Formula  Symmetry  System  Method  Result
Mo  Im-3m, no. 229  W impurity on the (110) surface, unreconstructed, with the step along [1-11], on the vicinal (5 4 -1) surface with terraces 11.5 Å wide, one W per 8.1 Å of step, with W as an adatom on the terrace  RPBE on rescaled PBEsol geometries  local magnetic moment on W 0.0 μ_B
NTi2  P42/mnm, no. 136  interstitial W (W_i) diffusion  r2SCAN  μ(W) in the lowest-energy state 0.0 μ_B; ΔV_rel (ground state) 11.1 Å^3; shortest W-N distance in the lowest-energy state 2.05 Å
Ti  P63/mmc, no. 194  vacancy-mediated migration of W, on Ti's site, paired with a vacancy of Ti  r2SCAN  μ(W) in the lowest-energy state 0.0 μ_B; ΔV_rel (ground state) -9.1 Å^3; shortest W-Ti distance in the lowest-energy state 2.80 Å